Computed values

[r2SCAN] monoclinic Cu₂CdGeSeTe₃ (space group Cm, no. 8): formation energy from the elements = -0.27 eV per atom
[PBEsol] tetragonal Hf₅CuZn₄ intermetallic (space group P4/mmm, no. 123): K_0 = 130 GPa
[HISS] rhombohedral Zn₃Al₄Ga intermetallic (space group R-3m, no. 166): DOS near E_F (about ±0.4 eV) = 0.262 states/eV per atom
[r2SCAN] orthorhombic mercury zinc telluride (HgZnTe₂) (space group Pna2₁, no. 33), (100) face, t_film = 7.7 Å: specific surface energy = 0.18 J/m^2
[EV93] akimotoite (MgSiO3) (space group R-3), Mo substituting for Mg, 1 in 8: total spin magnetic moment of the cell = 2 Bohr magnetons, largest local spin magnetic moment μ_spin = 1.654 Bohr magnetons
[r2SCAN+rVV10] tetragonal PdNi₂Sn intermetallic (space group P4/mmm, no. 123): formation energy from the elements = -0.24 eV per atom
[PBEsol] antifluorite Mg2Ge (space group Fm-3m), (111) surface, 14.7 Å film: specific surface energy = 0.65 J/m^2
[PBEsol+DMFT] tetragonal FeIr₅In₄ intermetallic (space group P4/mmm, no. 123): calculated energy gap = 0.00 eV
[PBEsol] monoclinic lanthanum(III) selenide (La₂Se₃) (space group P2₁/m, no. 11), Te dopant on a Se site (4-fold site), site fraction 1/24: calculated largest gap near E_F = 0.590 eV, calculated E_LUMO − E_HOMO = 0.590 eV [measured: undoped La2Se3 (I-43d): band gap = 2.3 eV]
[r2SCAN] Ta4InC2P (space group P-6m2), Nb substituting for Ta (site 1 of 2), 1 in 16: lattice parameter a = 3.236 Å, cell parameter along the c axis = 12.89 Å, average bond length at the dopant site (3 nearest neighbors) = 2.256 Å, atomic volume change ΔΩ/Ω_0 = 0.071 %
[r2SCAN+D3(BJ)+SOC] delta′-niobium nitride (space group P6₃/mmc, no. 194), F dopant on a N site, site fraction 1/18: energy of substitution = 1.82 eV
[PBEsol] tetragonal Ru₅Pt₄ intermetallic (space group I4/mmm, no. 139), (001) face, t_film = 5.7 Å: DOS near E_F (about ±0.2 eV) = 1.185 states/eV per atom
[PET-OMAD-S (machine-learned potential)] cubic MgRh₂In intermetallic (space group Fm-3m, no. 225): mean atomic volume = 15.4 Å3/atom
[TASK] monoclinic In₈Se₅S₃ (space group Cm, no. 8): calculated energy gap = 1.70 eV
[HSE06] monoclinic Ca₅S₄Se (space group C2/m, no. 12): formation energy from the elements = -2.28 eV per atom
[PBEsol] tetragonal niobium nickel silicide (NbNiSi₂) (space group P4/nmm, no. 129): C13 = 126.1 GPa, C33 = 275.5 GPa, C44 = 146.0 GPa, largest local spin magnetic moment μ_spin = 0.138 Bohr magnetons, Poisson's ratio from the Hill-averaged bulk and shear moduli = 0.242, longitudinal sound velocity v_l (polycrystalline) = 7.292 km/s
[HISS] monoclinic lithium lanthanum ruthenium oxide (LiLa₂RuO₆) (space group P2₁/c, no. 14), neutral Li on the La site, simulation box of 40 atoms (remark: not the ground state; doubtful): calculated largest gap near E_F = 0.749 eV
[r2SCAN] monoclinic TiV₄Cr intermetallic (space group C2/m, no. 12), (010) face, t_film = 6.2 Å: average nearest-neighbor distance = 2.460 Å, vertical distance between the film's topmost and bottommost nuclei = 4.113 Å, shortest interatomic distance = 2.391 Å
[r2SCAN] orthorhombic Ti₂Ni₃ intermetallic (space group Cmcm, no. 63): formation energy from the elements = -0.42 eV per atom
[LDA] monoclinic Ga₂Al₂AsSb₃ (space group Cm, no. 8), neutral Ga on the Sb site (site 6 of 6), 48-atom simulation cell, with respect to the elemental phases (remark: doubtful: it includes the strain energy of another functional's geometry): ΔE_f = 1.96 eV
[PBEsol] monoclinic La₃FeAu intermetallic (space group C2/m, no. 12), (010) face, t_film = 5.7 Å: work function Φ = 2.75 eV
[HSE06] Fe2Pt5Ni3 (space group P4/mmm): DOS near E_F (about ±0.4 eV) = 0.389 states/eV per atom, spin polarization P close to the Fermi level = -45.17 %, largest local spin magnetic moment μ_spin = 3.543 Bohr magnetons
[r2SCAN] monoclinic PtCo₂CuRuAl₅ (space group Cm, no. 8): formation energy from the elements = -0.47 eV per atom
[HSE06] UGeO4 (space group I41/a): largest local spin magnetic moment μ_spin = 1.692 Bohr magnetons
[HSE06] monoclinic lead selenide (Pb₄Se₃) (space group C2/m, no. 12): calculated energy gap = 0.00 eV
[MACE-MPA-0 (machine-learned potential)] tetragonal magnesium cadmium zinc selenide (Mg₂CdZnSe₄) (space group I-42m, no. 121), I dopant on a Se site, site fraction 1/16: energy of substitution = 0.88 eV
[HSE06] Sn2SeSO10 (space group C2) (remark: doubtful): harmonic mean of the directional hole effective masses = 4.946 mₑ
[HISS] monoclinic Pd₈SbSe₂(100) (space group C2/m, no. 12), t_film = 13.9 Å (remark: doubtful: the k-mesh, or the interpolation on it, may be too coarse): work function Φ = 4.95 eV
[MS-B86bl] monoclinic Cd₂SeTe(010) (space group Cm, no. 8), t_film = 11.1 Å: calculated minimum direct energy gap = 1.527 eV
[PBEsol] hexagonal strontium aluminum antimonide (Sr₆AlSb₂) (space group P-62m, no. 189), (10-10) face, t_film = 22.4 Å: DOS near E_F (about ±0.2 eV) = 0.687 states/eV per atom
[sX-LDA] monoclinic GaAlBAs₃(010) (space group Cm, no. 8), t_film = 5.6 Å: calculated minimum direct energy gap = 0.896 eV
[HSE06] monoclinic Pt₃Pd₂Ga intermetallic (space group C2/m, no. 12), (010) face, t_film = 8.4 Å: DOS near E_F (about ±0.2 eV) = 0.654 states/eV per atom